Calculated properties

Formula, Symmetry, Theory, Remark, Result
intermetallic SrGa₂, P6₃/mmc, DFT-PBEsol, doubtful, c-axis Drude plasma frequency 1.779 eV; ρ_0 × λ (∥ c) 76.22 10⁻¹⁶ Ω m²
intermetallic HfTiCu, P4/nmm, DFT-PBEsol, doubtful, c-axis Drude plasma frequency 2.945 eV
Ti₂CAs, R3m, DFT-PBEsol, doubtful, c-axis Drude plasma frequency 5.106 eV; ρ_0 × λ (∥ c) 8.668 10⁻¹⁶ Ω m²
titanium zinc silicide (Ti₂ZnSi), P4/mmm, DFT (r2SCAN), doubtful, c-axis Drude plasma frequency 2.888 eV; ρ_0 × λ (∥ c) 29.32 10⁻¹⁶ Ω m²